According to DFT-r2SCAN, a hafnium dopant on a tantalum site in hexagonal tantalum diboride (1 out of 8) (remark: doubtful) has an energy of substitution of -1.19 eV.